According to r2SCAN+D3(BJ)-ATM, TiNbWAl (P4mm) has a near-Fermi-level density of states (DOS, window half-width ≈ 0.2 eV) of 0.525 states/eV per atom and a mean carrier speed at the Fermi energy of 2.780 10⁵ m/s. According to LDA, a (112̄0)-oriented surface of Ti₂NSb (P6₃/mmc) (film thickness 8.0 Å) has a near-Fermi-level density of states (DOS, window half-width ≈ 0.2 eV) of 0.709 states/eV per atom. At the r2SCAN+SOC level, a (110)-oriented surface of Pd₅Ag (P4/mmm) (film thickness 11.7 Å) (remark: doubtful) shows a near-Fermi-level density of states (DOS, window half-width ≈ 0.2 eV) of 1.504 states/eV per atom. According to HSE, HfNbWC₃ (P3m1) has a near-Fermi-level density of states (DOS, window half-width ≈ 0.2 eV) of 0.276 states/eV per atom. According to LDA, the (100) surface of RbMnSe2 (I-4m2) (7.9 Å film) has a near-Fermi-level density of states (DOS, window half-width ≈ 0.2 eV) of 0.767 states/eV per atom, a spin polarisation in the vicinity of the Fermi level of 23.87 % and a maximum site-projected spin moment of 3.519 μB. In experiments on VPt3 (phase not stated), the ordered moment is 1 μB (for V, 1.7 K, atomically ordered). At the r²SCAN level, L12 VPt₃ shows a near-Fermi-level density of states (DOS, window half-width ≈ 0.2 eV) of 0.934 states/eV per atom, a spin polarisation in the vicinity of the Fermi level of 61.44 % and a maximum site-projected spin moment of 1.736 μB. According to r2SCAN+rVV10, CoPtNiSi3 (R3m) has a near-Fermi-level density of states (DOS, window half-width ≈ 0.2 eV) of 0.477 states/eV per atom. According to r2SCAN+rVV10, a (110)-oriented surface of NbAlC (P4/nmm) (film thickness 6.6 Å) has a near-Fermi-level density of states (DOS, window half-width ≈ 0.2 eV) of 0.361 states/eV per atom. At the GGA-PBEsol level, a (010)-oriented surface of Fe₉Ge (C2/m) (film thickness 4.0 Å) shows a near-Fermi-level density of states (DOS, window half-width ≈ 0.2 eV) of 1.136 states/eV per atom, a spin polarisation in the vicinity of the Fermi level of -48.15 % and a maximum site-projected spin moment of 2.639 μB. According to HSE, the (100) surface of IrPd3 (I4/mmm) (7.8 Å film) has a near-Fermi-level density of states (DOS, window half-width ≈ 0.2 eV) of 0.781 states/eV per atom. At the r²SCAN level, a (101̄0)-oriented surface of PtNi₃ (R3̄m) (film thickness 4.5 Å) shows a near-Fermi-level density of states (DOS, window half-width ≈ 0.2 eV) of 0.902 states/eV per atom, a spin polarisation in the vicinity of the Fermi level of -62.48 % and a maximum site-projected spin moment of 1.110 μB. According to HSE, a (112̄0)-oriented surface of SrMgAu₂Ge₂ (P3̄m1) (film thickness 4.4 Å) has a near-Fermi-level density of states (DOS, window half-width ≈ 0.2 eV) of 0.276 states/eV per atom. At the GGA-PBEsol level, a (010)-oriented surface of Rh₃CuZn₂ (Cmmm) (film thickness 18.9 Å) shows a near-Fermi-level density of states (DOS, window half-width ≈ 0.2 eV) of 1.264 states/eV per atom. According to GGA-PBEsol, La₂Sc₂Sb₂P (I4/mmm) has a near-Fermi-level density of states (DOS, window half-width ≈ 0.2 eV) of 0.882 states/eV per atom, a G_VRH of 37.38 GPa, an aggregate Young's modulus Y (VRH) of 94.84 GPa, an elastic modulus C11 of 163.6 GPa, an elastic modulus C12 of 24.67 GPa and an elastic modulus C13 of 20.00 GPa. At the HSEsol level, a (100) surface slab of Au₆AgIn₂ (thickness ~9 Å, Cd replacing the outermost In atoms) (remark: doubtful) shows a near-Fermi-level density of states (DOS, window half-width ≈ 0.2 eV) of 0.278 states/eV per atom. At the vdW-DF level, a (101̄0)-oriented surface of Nb₃V₃Pt₂ (R32) (film thickness 6.1 Å) shows a near-Fermi-level density of states (DOS, window half-width ≈ 0.2 eV) of 1.346 states/eV per atom. At the mBEEF level, a (110)-oriented surface of HfIrSn (F4̄3m) (film thickness 4.5 Å) shows a near-Fermi-level density of states (DOS, window half-width ≈ 0.2 eV) of 1.374 states/eV per atom. At the HSE03+SOC level, a (101̄0) surface slab of Nb₂Co₃Sn (ca. 9 Å thick, in the ordered crystal's own setting, outermost Co sites occupied by Pt) shows a near-Fermi-level density of states (DOS, window half-width ≈ 0.2 eV) of 0.713 states/eV per atom. At the LDA level, HfNbCSn (P6₃mc) shows a near-Fermi-level density of states (DOS, window half-width ≈ 0.2 eV) of 0.531 states/eV per atom. According to mBEEF, CaZn₂GaSi (I4̄m2) has a near-Fermi-level density of states (DOS, window half-width ≈ 0.2 eV) of 0.213 states/eV per atom. According to GGA-PBEsol, La2Mo2C3 (C2/m) has a near-Fermi-level density of states (DOS, window half-width ≈ 0.2 eV) of 0.414 states/eV per atom. According to GGA-PBEsol, a (110)-oriented surface of La₃GaO (P4/mmm) (film thickness 10.7 Å) has a near-Fermi-level density of states (DOS, window half-width ≈ 0.2 eV) of 0.907 states/eV per atom. According to r²SCAN, a (110)-oriented surface of ordered CoGa₀.₇₅Al₀.₂₅ (P4/mmm) (film thickness 8.0 Å) has a near-Fermi-level density of states (DOS, window half-width ≈ 0.2 eV) of 0.640 states/eV per atom. According to GGA-PBEsol, WRuNi₂ (I4/mmm) has a near-Fermi-level density of states (DOS, window half-width ≈ 0.2 eV) of 1.076 states/eV per atom and a mean carrier speed at the Fermi energy of 2.492 10⁵ m/s. At the r²SCAN level, a (101)-oriented surface of MnAu₄Ag (P4/mmm) (film thickness 12.5 Å) (remark: not the ground state) shows a near-Fermi-level density of states (DOS, window half-width ≈ 0.2 eV) of 0.312 states/eV per atom and a maximum site-projected spin moment of 4.377 μB. At the GGA-PBEsol level, a (100)-oriented surface of TaFe₂Pt (I4̄m2) (film thickness 3.7 Å) shows a near-Fermi-level density of states (DOS, window half-width ≈ 0.2 eV) of 1.333 states/eV per atom, a spin polarisation in the vicinity of the Fermi level of -30.60 % and a maximum site-projected spin moment of 2.510 μB. According to r2SCAN+SOC, the (001) surface of Ba3Sr (Cmcm) (6.8 Å film) has a near-Fermi-level density of states (DOS, window half-width ≈ 0.2 eV) of 1.302 states/eV per atom. According to N12, a (001)-oriented surface of Pd₃AgZn (C2/m) (film thickness 21.1 Å) has a near-Fermi-level density of states (DOS, window half-width ≈ 0.2 eV) of 0.386 states/eV per atom. According to HISS, a (101̄0)-oriented surface of MoPd₃ (R3̄m) (film thickness 7.9 Å) has a near-Fermi-level density of states (DOS, window half-width ≈ 0.2 eV) of 0.584 states/eV per atom. According to rev-vdW-DF2, the (001) surface of Ta2WGe6 (C222) (20.1 Å film) has a near-Fermi-level density of states (DOS, window half-width ≈ 0.2 eV) of 0.486 states/eV per atom. According to r²SCAN, a (100)-oriented surface of Zr₄NbN₄ (I4/m) (film thickness 7.1 Å) has a near-Fermi-level density of states (DOS, window half-width ≈ 0.2 eV) of 0.373 states/eV per atom. At the HSE level, SrPdZnGe₂ (I4̄m2) shows a near-Fermi-level density of states (DOS, window half-width ≈ 0.2 eV) of 0.277 states/eV per atom.